{"compound": "reaction Ni(CH3N(CH3)CH2C(CH3)O)(dmap)* → Ni(dmap)* + CH3N(CH3)CH2C(CH3)O* on Si-terminated NiSi2(111)", "system": "dmap: 1-dimethylamino-2-propoxide", "method": "rev-vdW-DF2", "Ni-O distance in the transition state (breaking bond) [Å]": 2.02, "magnitude of the transition state's imaginary frequency (rigid slab) [cm-1]": 76, "net Bader charge on the adsorbate in the transition state [e]": -1.71, "zero-point correction to the forward barrier [eV]": -0.03}
{"compound": "the reaction Ni(acac)2* → Ni(acac)* + acac* on Al/Ni-terminated NiAl(110) precovered with 1.8 acac per nm²", "system": "1.64 nm² cell, acac: acetylacetonate", "method": "rev-vdW-DF2", "remark": "DFT didn't follow the whole path", "Ni-O distance in the transition state (breaking bond) [Å]": 2.75, "magnitude of the transition state's imaginary frequency (rigid slab) [cm-1]": 61, "net Bader charge on the adsorbate in the transition state [e]": -1.84, "zero-point correction to the forward barrier [eV]": -0.02}